First-principles data

Calculations on the Zr_{La} defect in LaCuSe2 in P21/c with DFT-HSE06 (remark: further charges may be stable) yield a (+1/0) thermodynamic transition level above the valence band edge of 1.29 eV and a (+1/0) thermodynamic transition level below the conduction band edge of 0.43 eV.
With DFT-HSE06, we obtain for the H_{i} defect in Bi2MgSe4 in R-3m a (+1/-1) thermodynamic transition level above the valence band edge of 0.90 eV and a (+1/-1) thermodynamic transition level below the conduction band edge of 0.30 eV.
With DFT-HSE06, we obtain for the V_{Y} defect in Y3Cu3Sb4 in I-43d (remark: further charges may be stable) a (0/-1) thermodynamic transition level above the valence band edge of 0.01 eV, a (0/-1) thermodynamic transition level below the conduction band edge of 0.61 eV, a (-1/-3) thermodynamic transition level above the valence band edge of 0.18 eV and a (-1/-3) thermodynamic transition level below the conduction band edge of 0.45 eV.
With r2SCAN with HSE06 band edges, we obtain for the Nb_{Zr} defect in wadeite (K2ZrSi3O9) a (+1/0) thermodynamic transition level above the valence band edge of 4.50 eV, a (+1/0) thermodynamic transition level below the conduction band edge of 2.18 eV, a (0/-1) thermodynamic transition level above the valence band edge of 5.71 eV and a (0/-1) thermodynamic transition level below the conduction band edge of 0.97 eV.